* Mn3TeO6 in R-3: r2SCAN+U rms displacement along one axis at 298 K (Mn) 0.080 Å, rms displacement along one axis at 298 K (Te) 0.060 Å, rms displacement along one axis at 298 K (O) 0.086 Å